With PBEsol (partly with r2SCAN force constants) + T-matrix and Boltzmann transport, we obtain for a Sn-on-C substitution in β-silicon carbide (charge +3, 3 unpaired electrons, no free-carrier scattering, 1e20 defects/cm³) (remark: the same calculation in r2SCAN missed its lab check on dopants that give free carriers; the defect's scattering is probably a little low; leaves out scattering by the defect's spin or reorientation; may not be converged in the phonon mesh; from a small supercell, whose images affect the defect strongly) a κ_ph at T = 200 K of 201 W/m·K, a κ_ph at T = 400 K of 135 W/m·K and a κ_ph at T = 600 K of 103 W/m·K.